Calculated properties

## a-InGaZnO₄, H atom (neighbours Ga at 1.71 Å (which has 3 O), Ga at 1.75 Å (3 O); nearest O at 2.78 and 2.83 Å) at an O vacancy holding two H (charge +2; as one H on metal and a hydroxyl; the missing O was bonded to 2 Ga and 1 Zn; nearest metals Ga at 1.8 Å, Ga at 1.9 Å, Zn at 2.5 Å, Zn at 3.9 Å and Ga at 3.9 Å)
DFT (r2SCAN) results
remark: such values missed their lab check, which had only other elements; a learned potential made the glass
²H quadrupole coupling constant C_Q: 0.068 MHz
asymmetry parameter η of the electric field gradient tensor: 0.25